DFT results

adsorbate-free W (110) facet, O atom (bonded to Ru, and to 3 W of the surface; one of 3 alike) of intact adsorbed RuO4, adsorption density 0.88 nm⁻² / r2SCAN+rVV10 (remark: partly dissociated, with a bond stretched by over 18%; at best metastable, as a reacted form is lower) / bond distance R(O–Ru) 2.10 angstrom / shortest O(adsorbate)–W(surface) bond length 2.07 angstrom / length of the longest bond from oxygen to surface tungsten 2.22 angstrom / height h above the top non-H atom of the adsorbate-free slab 1.3 angstrom
Si(100)-(2×1), with one OH and one H on each dimer, and every OH on the same side of the row, C atom (in C6H16HfN2; bonded to 3 H and C; one of 2 alike) of the adsorbed product of the step O-H* + O-Hf(NEtMe)3* → (O)2Hf(NEtMe)2* + HNEtMe (earlier: Hf(NEtMe)4 binds at O-H and loses NEtMe as HNEtMe), coverage 0.85 per nm² / HSE06 ΔSCF on r2SCAN+rVV10 geometries (remark: not checked against measurements; the product may have lower forms) / C 1s photoelectron peak shift on the binding-energy scale, taking C bonded to 3 H and one C in vapor-phase TEMAH as zero -0.69 eV
Rh2Si (Pnma), (100) surface, outer planes as cut: Si/Si/Rh/Rh at depths of 0.0/0.3/0.7/1.4 Å, axes: 5.5 × 3.9 × 7.4 Å / r2SCAN+rVV10//rev-vdW-DF2 (remark: not checked against measurements) / work function 4.8 eV
the reaction AlH2* → AlH* + H* on Al-terminated γ-TiAl(110) / rev-vdW-DF2 (remark: this method puts whole depositions too far uphill) / ΔEr (each adsorbed species calculated separately) -0.57 eV
amorphous form of InGaZnO4, O atom (neighbours Ga at 1.92 Å (which has 6 O), In at 2.10 Å (6 O), In at 2.12 Å (6 O)), defect-free, melt-quenched sample 6, broadened by 1 eV, energy scale aligned to the experimental peak of ZnO / r2SCAN with half a core hole (remark: such values missed their lab check; a learned potential made the glass) / O K-edge absorption onset at a cross section of 0.25 Mb 531.66 eV / centroid energy of the O K-edge absorption spectrum between 528 and 548 eV 538.66 eV / O K-edge NEXAFS peak position (1st of 2) 533.6 eV / position of the 2nd of 2 oxygen K-edge absorption peaks 538.3 eV
clean monoclinic ZrO2(-111) surface, etch step PF3(g) → F (on 1 Zr) + PF2 (on 1 O and 2 Zr) (PF3 breaking its P-F bond), 1.33 nm² surface cell / r2SCAN+rVV10 (remark: the saddle covers only a later part of the step) / outward dipole moment of the cell at the TS relative to the unreacted surface -0.20 e Å
the gas-phase dissociation TaO(OMe)3⁺ → TaO(OMe)2 + OCH3⁺ (rearranged) / ωB97M-V//ωB97X-D3(BJ) (remark: not checked against measurements) / ΔE of dissociation at 0 K 2.79 eV
the gas-phase dissociative ionization e⁻ + SnMe2(CF3) → SnMe2 + CF3⁺ + 2 e⁻ / ωB97M-V//ωB97X-D3(BJ) (remark: not checked against measurements) / 0 K thermochemical limit for the reaction 10.69 eV
CH3NH on Cu(111) / r2SCAN+rVV10//rev-vdW-DF2 (remark: the same calculation in rev-vdW-DF2 missed its lab check) / ΔEf (vs. CH4(g), NH3(g), H2(g)) 0.96 eV
SiO2(101) surface in the α-cristobalite phase with a silanol number of 4.9 OH/nm² (single silanols), etch step (*O)3Hf(OH) + HF(g) + H2O(g) → (*O)3HfF + H2O(g) + H2O(g) (HF replacing OH, with H2O as the proton's relay; Hf in place of the reacting Si atom), 1.63 nm² surface cell / HSE06-D3(BJ)//r2SCAN+rVV10 / calculated HOMO–LUMO gap of the thin slab before the step, including surface states 7.62 eV / highest occupied orbital energy of the initial slab on the absolute vacuum scale -9.07 eV / lowest unoccupied level of the slab relative to the vacuum level before reaction -1.45 eV / calculated HOMO–LUMO gap of the thin slab after the step (including surface states, any gaseous product removed) 7.66 eV / E_HOMO − E_vac of the slab (after the step, any gaseous product desorbed) -9.10 eV / vacuum-referenced energy of the slab's lowest unoccupied state after reaction and desorption of any volatile product -1.44 eV
ligand-exchange equilibrium [Zr(OH)2(H2O)6]²⁺ + C2H5NO2 ⇌ [Zr(C2H5NO2)(OH)2(H2O)4]²⁺ + 2 H2O in water, ligand, in any protonation state: glycinate / r2SCAN-D4/SMD//B3LYP-D4 with no outer waters (remark: not checked against measurements, and ωB97M-V/SMD's mean absolute error on binding constants is 8.1 log units) / decimal logarithm of the equilibrium constant K at 25 °C 6.6
otherwise clean AlN(11-20), reaction OH* → O* + H* (decomposition of an adsorbed fragment; the group's H moves to a surface N atom that is three or more bonds from its site, and its O atom bonds to a surface Al atom that is two bonds from its site) at two bonded surface atoms (Al-OH and N-H), 1.07 nm² cell / rev-vdW-DF2//r2SCAN+rVV10 (remark: not checked against measurements) / reaction energy 1.13 eV
Mo (Im-3m, No. 229), Mo vacancy at the unstable stacking fault for 1/2[1-11](110) slip / r2SCAN (remark: not checked against measurements) / segregation energy at the site closest to the fault plane (negative = bound) -0.801 eV
R3m InGaZnO4 with 25% of the In atoms replaced by Ti (3.1×10²¹ cm⁻³), crystal with separate Ga and Zn layers, neutral dopants in a periodic supercell, undoped r2SCAN lattice parameters, without SOC / HSE06 on r2SCAN geometries (remark: not checked against measurements) / calculated band gap of the pristine host 2.996 eV
amorphous HfO2 surface with an OH density of 6.7 nm⁻², reaction BuPO3H2 → O2P(OH)Bu* + H* (by O-H scission; BuPO3H2 = butylphosphonic acid), 1.19 nm² supercell / ωB97M-V//r2SCAN+rVV10 (remark: not checked against measurements; one patch of a glass that a learned potential made) / ΔE, separated reactants → adsorbed products -2.30 eV
isolated neutral As–Hg atom pair, unrestricted formalism, lowest electronic state obtained / scalar-relativistic r2SCAN / ⟨S^2⟩ at 2.4 Å separation 3.76 / ⟨S^2⟩ at 2.6 Å separation 3.76 / ⟨S^2⟩ at 2.8 Å separation 3.76
otherwise bare anatase TiO2(101) slab carrying 2.6 adsorbed HCl per nm², 1.16 nm² surface cell / r2SCAN+rVV10 / vacuum level shift relative to the unmodified surface, referenced to the electrostatic potential deep in the slab 0.59 eV
Si2Cl6 on Ni-terminated delta-Ni2Si(100) (axes b < a < c) / rev-vdW-DF2 (remark: this method missed its lab check on binding energies) / adsorption free energy in the harmonic approximation at 200 °C and 10 Pa 0.26 eV / adsorption free energy in the harmonic approximation at 300 °C and 10 Pa 0.52 eV / adsorption free energy in the harmonic approximation at 400 °C and 10 Pa 0.79 eV
(110) surface of tetragonal (P42/nmc) Hf0.5Zr0.5O2, indexed on the primitive cell, bare, lowest termination found / r2SCAN+rVV10 (remark: not checked against measurements) / surface energy 1.99 J/m²
AlN (wurtzite), La content 8.33% of cation sites, cell and ions relaxed to zero stress, single Al44La4N48 SQS cell / LDA / longitudinal sound velocity v33^D 9.58 km s⁻¹
O vacancy near the amorphous HfO2/amorphous In3GaZn2O8 interface, 2.9 Å into the amorphous In3GaZn2O8 from interface 1, total charge +1, reaction: H in the O vacancy → the vacancy + H on a nearby anion / r2SCAN (remark: one path at one site in one model; the products have a lower arrangement; only H's modes are counted; not checked against measurements) / ZPE correction to Ea,fwd with ordinary hydrogen (protium) -0.047 eV / ZPE correction to the forward barrier (D) -0.034 eV / zero-point contribution to the barrier of the back reaction with hydrogen -0.172 eV / ZPE correction to the reverse activation energy (D) -0.122 eV / ΔZPE of reaction for H 0.125 eV / ZPE correction to ΔE_rxn with D in place of H 0.088 eV
(0001)-oriented Ru surface carrying 25% of a monolayer of O in hcp hollows with 2×2 ordering, reaction MeOH → OMe* + H* (dissociative adsorption), 1.01 nm² surface cell / rev-vdW-DF2//r2SCAN+rVV10 (remark: r2SCAN+rVV10 missed its lab check on barriers) / activation energy from the adsorbed state 0.68 eV / transition-state energy relative to the separated reactants -0.30 eV / energy barrier of the reverse step 0.01 eV
monoclinic HfO2(010) sandwiched between TiN(001) electrodes with an excess of 7.5 O atoms/nm², O atom (bonded to 1 Ti at 1.95 Å and 2 Hf at 2.13 to 2.17 Å; 1.6 Å from the defect's centre; 1.9 Å into the monoclinic HfO2(010) from the electrode's outer plane) at an O vacancy (2.1 Å into the monoclinic HfO2(010) from the electrode's outer plane) in a stack / PBEsol ΔSCF on r2SCAN geometries (remark: atoms' shifts narrowly missed their lab check; one small model of the interface; includes a wider rearrangement of the stack) / change in the same atom's O 1s binding energy on introducing the defect 0.26 eV / initial-state part of the defect-induced O 1s BE shift (same atom, with vs. without the defect) 0.16 eV / contribution of final-state screening to the oxygen 1s XPS shift compared with the same atom without the defect 0.10 eV
reaction SiO2⁺(g) → SiO(g) + O⁺(g) / ωB97M-V//ωB97X-D3(BJ) (remark: not checked against measurements) / ΔE of dissociation at 0 K 5.46 eV